First-principles data

compound & symmetry & system & theory & result \\
\hline
Ga$_{5}$As$_{3}$Te$_{3}$ & #25 & - & SOGGA & DOS near E$_{F}$ (about ±0.4 eV) 0.074 states/eV per atom \\
CuAl$_{3}$ & #139 & Hg$_{Al}$ (site 1 of 2), 1 in 24 & DFT-LDA & DOS near E$_{F}$ (about ±0.4 eV) 0.357 states/eV per atom \\
Pd3Ni7 & P-6m2 & Fe substituting for Ni (site 2 of 4), 14.3% Fe & hybrid DFT (HSE06) & DOS near E$_{F}$ (about ±0.4 eV) 0.483 states/eV per atom; spin polarization near the Fermi level -50.43 %; net μ$_{spin}$ per cell 9.633 μB; largest atomic spin magnetic moment 3.392 μB \\
ζ-Cu$_{10}$Sn$_{3}$ & #176 & Au$_{Cu}$ (site 2 of 4), 1 in 20 & DFT-LDA & DOS near E$_{F}$ (about ±0.4 eV) 0.233 states/eV per atom \\